DFT results

ZnO₂ (zinc peroxide) (space group Pa3̄, cubic), substitutional gallium impurity at the zinc site, 1-in-16 replacement by DFT (PBEsol) -> substitution energy E_sub 0.84 eV
tausonite (strontium titanate), substitutional iridium impurity at the titanium site, 1-in-8 replacement by hybrid DFT (HSE06) (remark: doubtful: it includes the strain energy of another functional's geometry) -> substitution energy E_sub 8.19 eV
2H-YCuO₂ (space group P6₃/mmc, hexagonal), substitutional arsenic impurity at the oxygen site, 1-in-16 replacement by DFT (r2SCAN) -> substitution energy E_sub 5.70 eV
chalcopyrite copper aluminum diselenide (space group I4̄2d, tetragonal), substitutional boron impurity at the aluminum site, 1-in-8 replacement by hybrid DFT (HSE06) -> substitution energy E_sub 2.64 eV
Cu₂HfSe₃ (space group P1̄, triclinic), substitutional chlorine impurity at the selenium site (next to 3 Cu and 3 Hf), 1-in-12 replacement by MS-B86bl (remark: doubtful: it includes the strain energy of another functional's geometry) -> substitution energy E_sub 1.12 eV
MnAl (manganese aluminum) (space group Pm3̄m, cubic), substitutional zinc impurity at the manganese site, 1-in-16 replacement by r²SCAN+rVV10 -> substitution energy E_sub 0.63 eV
Sr4GeTeI2 (space group P2/m), As substituting for Ge, 1 in 4 by DFT (r2SCAN) -> substitution energy E_sub -1.58 eV
Mg5Sc6Al (space group Cmmm), Ag substituting for Mg (next to 6 Mg and 8 Sc), 1 in 15 by DFT (PBEsol) -> substitution energy E_sub -0.42 eV